Calculated properties

Crystal  Symmetry  Method  net magnetization [μB/atom]
orthorhombic ZrReCo  Amm2, orthorhombic  DFT (PBE)  0.00